Calculated properties

At the optB88-vdW//rev-vdW-DF2 level, Al(iPr2AMD)(CH₃)₂ adsorbed on NiAl(110) with mixed Al–Ni termination (iPr-amd: N,N'-diisopropylacetamidinate) (remark: the same calculation in rev-vdW-DF2 missed its lab check on binding energies) shows a harmonic free energy of adsorption at 10 Pa and 200 °C of 0.40 eV, a harmonic free energy of adsorption at 10 Pa and 300 °C of 0.69 eV and a harmonic free energy of adsorption at 10 Pa and 400 °C of 0.97 eV. According to rev-vdW-DF2, Co(CH2CHCH2)(CO)3 adsorbed on Si-terminated CoSi2(111) (remark: this method missed its lab check on binding energies; an adsorbed state has a lower form, perhaps behind a barrier) has a harmonic free energy of adsorption at 10 Pa and 200 °C of 0.77 eV, a harmonic free energy of adsorption at 10 Pa and 300 °C of 1.03 eV and a harmonic free energy of adsorption at 10 Pa and 400 °C of 1.29 eV.